Calculations on B incorporated on the C sublattice next to Cl incorporated on the C sublattice in 4H-carborundum (4H polytype, -1 charge state, C1 symmetry) with PBEsol at r2SCAN's lattice yield an average distance between the defect B atom and 4 neighboring Si atoms of 1.898 angstrom.